[mTASK] YInI₆, neutral yttrium-on-indium antisite defect (Y_In) in a sheet, 32-atom cell: conduction band minimum below the vacuum level = 4.04 eV
[r2SCAN+SOC] ordered In₀.₂Al₀.₈N (100) surface [I4̄, tetragonal], 7.1 Å film: conduction band minimum below the vacuum level = 5.08 eV
[r2SCAN+D3(BJ)] BiRhBr₆, neutral vacant rhodium site (Va_Rh) in a sheet, 32-atom cell: conduction band minimum below the vacuum level = 6.76 eV
[PBEsol] HgZnTe2 [Pmn21], (100) surface, 6.6 Å film: conduction band minimum below the vacuum level = 3.86 eV
[r2SCAN+SOC] NbCuTe₂ (010) surface [P2₁/m, monoclinic], 5.7 Å film: conduction band minimum below the vacuum level = 4.29 eV
[r2SCAN+D3(BJ)-ATM+SOC] Ga2AlN3 [C2221], (110) surface, 12.7 Å film: conduction band minimum below the vacuum level = 5.55 eV
[r2SCAN] CsBH₄ (001) surface [F4̄3m, cubic], 14.4 Å film: conduction band minimum below the vacuum level = 0.74 eV
[LDA] Sn₃Ge₂S₂Se₈ [Cm, monoclinic], freestanding sheet, 1 layer (remark: doubtful): conduction band minimum below the vacuum level = 5.72 eV
[r2SCAN] Li₂MgZnN₂ (112̄0) surface [R3m, rhombohedral], 5.2 Å film: conduction band minimum below the vacuum level = 2.75 eV
[r2SCAN] Ag₂SiAs₂ (110) surface [I4̄2d, tetragonal], 9.6 Å film: conduction band minimum below the vacuum level = 4.04 eV
[PBEsol] CdIn4P4Se [R3m], (11-20) surface, 6.3 Å film: conduction band minimum below the vacuum level = 4.60 eV
[r2SCAN] ordered Ba₀.₅Ca₁.₅Ge (110) surface [Pmc2₁, orthorhombic], 13.0 Å film: conduction band minimum below the vacuum level = 1.89 eV
[PBEsol] Ag₂S₃ (100) surface [Fdd2, orthorhombic], 12.0 Å film: conduction band minimum below the vacuum level = 4.50 eV
[HISS] Ga5P3As2 [Imm2], (100) surface, 5.9 Å film: conduction band minimum below the vacuum level = 4.74 eV
[HSE06+D3] SnGeS₂Se₂ [Cm, monoclinic], freestanding sheet, 2 layers (remark: doubtful): conduction band minimum below the vacuum level = 5.16 eV
[HSE06] LiAuC₂ (112̄0) surface [P6̄m2, hexagonal], 13.1 Å film: conduction band minimum below the vacuum level = 4.57 eV
[r2SCAN] SrMgZn₂F₈ (010) surface [Cmmm, orthorhombic], 10.6 Å film: conduction band minimum below the vacuum level = 2.61 eV
[r2SCAN+D3(BJ)-ATM] Rb₂TiCl₄Br₂ (100) surface [I4/mmm, tetragonal], 7.1 Å film: conduction band minimum below the vacuum level = 4.82 eV
[r2SCAN] CdHgSSe (112̄0) surface [P3m1, trigonal], 8.5 Å film: conduction band minimum below the vacuum level = 4.45 eV
[mTASK] ordered Ge₀.₄Si₀.₆ (001) surface [C2/c, monoclinic], 15.5 Å film, hydrogen-capped: conduction band minimum below the vacuum level = 3.00 eV
[revTPSS] BiSb₃S₃Te₃ [Pm, monoclinic], freestanding sheet, 2 layers (remark: doubtful): conduction band minimum below the vacuum level = 4.45 eV
[HISS+SOC] KPdH (100) surface [Cmcm, orthorhombic], 13.6 Å film: conduction band minimum below the vacuum level = 2.38 eV
[HSE06] Ga₂S₃ (010) surface [Cm, monoclinic], 5.5 Å film: conduction band minimum below the vacuum level = 3.97 eV
[r2SCAN] MgCd₂HgTe₄ (112̄0) surface [R3m, rhombohedral], 11.5 Å film: conduction band minimum below the vacuum level = 3.97 eV
[rev-vdW-DF2] CuP₂BiSe₆ [R3̄, rhombohedral], freestanding sheet, 2 layers: conduction band minimum below the vacuum level = 4.55 eV
[r2SCAN] ε-In₂S₃ (112̄0) surface, 13.1 Å film: conduction band minimum below the vacuum level = 5.62 eV
[rVV10] Hf₃Ti₂S₂Se₈ [C2/m, monoclinic], freestanding sheet, 1 layer: conduction band minimum below the vacuum level = 5.45 eV
[LDA] NbGaF₆ (001) surface [Fm3̄m, cubic], 4.5 Å film: conduction band minimum below the vacuum level = 4.56 eV
[r2SCAN+rVV10] CrSeBr [P3m1, trigonal], freestanding sheet, 3 layers (remark: doubtful): conduction band minimum below the vacuum level = 4.02 eV
[optB88-vdW] HfZr2TiS8 [Pm], sheet, 1 layer: conduction band minimum below the vacuum level = 5.87 eV
[HSE06] KCuCl₂ (101̄0) surface [R3̄m, rhombohedral], 9.8 Å film: conduction band minimum below the vacuum level = 2.89 eV
[PBEsol] BaGaAlTe₄ (100) surface [P4/nbm, tetragonal], 12.6 Å film: conduction band minimum below the vacuum level = 4.05 eV